{"compound": "wurtzite-type ZnO(10-10), clean surface", "system": "reaction ZnCl2(PMe3)* + 2 H* (on O) → Zn vacancy holding 2 H + ZnCl2(PMe3)(g) at a top Zn atom (originally bonded to 3 O), 1.34 nm^2 surface supercell", "method": "r2SCAN+rVV10", "remark": "not checked against measurements; a state may be metastable", "desorption energy of the etch product [eV]": 3.40}
{"compound": "fluorinated m-ZrO2(-111), F areal density 18.0 × 10¹⁴ cm⁻²", "system": "reaction Zr(acac)2* + 2 F* → Zr vacancy + ZrF2(acac)2(g) at a top Zr atom (originally bonded to already come out onto the surface, 6.4 Å from its site, and has 6 F), reconstructed surface, 1.33 nm² cell", "method": "rev-vdW-DF2//r2SCAN+rVV10", "remark": "not checked against measurements; crowded by its periodic images; includes a rearrangement of the surface; the surface has many rebuilt forms, and lower ones may exist; the surface is metastable, as it has a lower form", "desorption energy of the etch product [eV]": 3.03}
{"compound": "InGaZnO4 in a low-density amorphous state at 4.75 g/cm³", "system": "O atom (bonded to 1 In and 2 Ga at 1.83 to 2.16 Å), pristine structure from quench run 3", "method": "r2SCAN meta-GGA", "remark": "such values missed their lab check; a learned potential made the glass", "quadrupole coupling C_Q of ¹⁷O [MHz]": 5.93, "field-gradient asymmetry η": 0.37}
{"compound": "NH3-facilitated water attack on cluster-modeled SiO2 (Si(OSiH3)(OH)2-OSiH3) with Si-O bond rupture in an aqueous medium", "system": "3 added explicit waters, c(etchant) = 1 mol/L, along the associative path", "method": "PBE0-D3(BJ)/SMD//B3LYP-D4", "remark": "this method missed its lab check", "Gibbs energy of the reactant complex relative to the separated reactants (25 °C) [kJ/mol]": 1.9, "Gibbs energy of the first transition state relative to the separated reactants (Si-O forms and H transfer, 25 °C) [kJ/mol]": 54.0, "Gibbs energy of the intermediate relative to the separated reactants (adduct, 25 °C) [kJ/mol]": 34.4, "Gibbs energy of the second transition state relative to the separated reactants (Si-O breaks, 25 °C) [kJ/mol]": 64.7, "Gibbs energy of the product complex relative to the separated reactants (25 °C) [kJ/mol]": 9.7}
{"compound": "reaction C2F5Br(g) → CF3CFBr(g) + F(g)", "system": "parent molecule: bromopentafluoroethane", "method": "PBE0-D3(BJ)//ωB97X-D3(BJ)", "remark": "not checked against measurements", "bond dissociation energy at 0 K [eV]": 4.77}
{"compound": "Sn:HfO2, tetragonal P42/nmc, 6.25% cation-site substitution with 3.12% O-site vacancies that are not charge-compensated", "system": "relaxed lattice parameters and positions (zero stress), one Hf30Sn2O62 SQS, no configurational averaging", "method": "HSE06 hybrid DFT", "remark": "not checked against measurements; the tetragonal cell is distorted, and is tetragonal only on average; the cell is held, and may deform if free", "mean optical permittivity": 4.57}
{"compound": "initially bare Ru(0001), after adsorbing 5.3 Cl per nm²", "system": "reaction HCl(g) → Cl(surface) + 1/2 H2(g), 0.76 nm² cell", "method": "RPBE//r2SCAN+rVV10", "remark": "r2SCAN+rVV10 missed its lab check", "mean reaction energy (from zero up to this coverage) [eV]": -1.14}
{"compound": "gaseous ZrF4(OH2)", "system": "name: aquatetrafluorozirconium", "method": "binary-encounter-Bethe (BEB) theory on Hartree-Fock orbitals with an ωB97M-V threshold", "remark": "not checked against measurements; its ionization threshold is unsure; Hartree-Fock's electronic state may differ from DFT's", "total electron-impact ionization cross section at 15 eV [Å²]": 0.0433, "total electron-impact ionization cross section at 20 eV [Å²]": 0.879, "total electron-impact ionization cross section at 30 eV [Å²]": 3.63, "total electron-impact ionization cross section at 50 eV [Å²]": 6.73, "total electron-impact ionization cross section at 70 eV [Å²]": 8.20, "total electron-impact ionization cross section at 100 eV [Å²]": 8.97}
{"compound": "gas-phase reaction [ZnMe(OH)]2 → 2 ZnMe(OH)", "method": "a collision-limit estimate on CCSD(T)//PBE0-D3(BJ)", "remark": "not checked against measurements", "log10 of an upper bound on the high-pressure rate constant in s⁻¹ (200 °C)": 1.2, "log10 of an upper bound on the high-pressure rate constant in s⁻¹ (300 °C)": 4.1, "log10 of an upper bound on the high-pressure rate constant in s⁻¹ (400 °C)": 6.2}
{"compound": "beta-silicon nitride", "space_group": "P63/m, #176", "system": "Sn(Si), M_tot = 1 μ_B at q = -1, M_tot = 0 μ_B at q = -2", "method": "HISS", "remark": "one charge is never the lowest (negative U); it has rearranged away from the named sites; one vibration describes it poorly; such barriers missed their lab check, and real ones can be far lower", "classical capture barrier from the configuration-coordinate curves (electron capture at charge -1) [eV]": 0.05, "Marcus capture barrier (electron capture at charge -1) [eV]": 0.02, "Marcus capture barrier (hole capture at charge -2) [eV]": 0.40}
{"compound": "ZnO (space group P63mc) doped with 2.6×10²¹ cm⁻³ Hf (6.25% of the Zn sublattice)", "system": "neutral dopants arranged periodically, fixed undoped r2SCAN cell, without spin-orbit interaction", "method": "HSE06 on r2SCAN geometries", "remark": "this method missed its lab check", "calculated change in the band gap on doping (between the host-like band edges) [eV]": -0.571}
{"compound": "polar o-HfO2 with 3.12% of the cations replaced by Co and 1.56% of the O sites left vacant as compensation", "system": "σ = 0, Hf31CoO63 SQS (one configuration), homogeneous P reversal through P4_2/nmc", "method": "DFT (PBEsol)", "remark": "the same calculation in r2SCAN+rVV10 missed its lab check; real films switch at far lower fields", "intrinsic coercive field from the path's steepest slope (forward) [MV/cm]": 15.3, "intrinsic coercive field from the path's steepest slope (backward) [MV/cm]": 13.5}
{"compound": "gaseous Ru(allyl)2(CO)", "system": "name: bis(allyl)(carbonyl)ruthenium", "method": "ωB97M-V//ωB97X-D3(BJ)", "change in the cation's energy on relaxing from the neutral's geometry [eV]": -1.11, "change in the anion's energy on relaxing from the neutral's geometry [eV]": -0.33}
{"compound": "Si3H8 dissociation into SiH3SiH2 and SiH3 on the Si-terminated (011) surface of IrSi (lattice axes b < a < c)", "method": "harmonic transition-state theory on optB88-vdW//rev-vdW-DF2", "remark": "the same calculation in rev-vdW-DF2 missed its lab check on barriers; an adsorbate has partly split; it probably has a faster way to split; only an estimate, as no saddle converged", "log10 of the backward rate constant in s⁻¹ (300 °C, per site at unit coverages)": -11.3}
{"compound": "perovskite LaLuO3", "system": "(001) film at +1% biaxial strain, space group P21/m", "method": "r2SCAN+rVV10", "remark": "not checked against measurements", "strain energy relative to the stress-free cell [meV per formula unit]": 11.4, "mean in-plane stress (positive if tensile) [GPa]": 2.6}
{"compound": "amorphous oxide with a metal composition of In:Ga:Zn = 1:4:1", "system": "In atom (neighbours O at 2.00, 2.06, 2.07, 2.19 and 2.64 Å; nearest metal Ga at 3.27 Å; 4.62 Å from the defect) at an O vacancy holding two H (charge +1; as H2; the missing O was bonded to 1 In and 2 Ga; nearest metals Ga at 2.1 Å, In at 2.5 Å, Ga at 2.6 Å, Ga at 2.9 Å and Ga at 3.4 Å)", "method": "r2SCAN meta-GGA", "remark": "not checked against measurements; a learned potential made the glass; this method's Ga and In couplings were 30 to 70% too small in two measured radicals; the isotropic part lacks core polarization; this form is never the stable one in HSE06", "isotropic ¹¹⁵In hyperfine coupling [MHz]": 99.0, "principal ¹¹⁵In hyperfine value (smallest in size) [MHz]": 97.0, "principal ¹¹⁵In hyperfine value (middle in size) [MHz]": 97.0, "principal ¹¹⁵In hyperfine value (largest in size) [MHz]": 102}